DFT results

GeRu$_{2}$SiY$_{2}$ (space group P4mm) (under 4 GPa) was studied in PBEsol+SOC, where its density of states within about 0.2 eV of the Fermi level equals 0.708 states/eV per atom.
Within PBEsol, Hf$_{2}$N$_{2}$Se (space group Immm) (remark: doubtful: two programs disagree under PBEsol) is found to have a hole mass (harmonic mean over directions) of 0.279 m_e.
Within LDA, AlGeMo$_{6}$ (space group Pm-3) is found to have a formation energy of -0.25 eV per atom.
Ga2AlNP2 (space group Imm2) was studied in AK13 (remark: doubtful), where its mean electronic relative permittivity equals 7.645 and its long-wavelength refractive index (mean over directions) equals 2.765.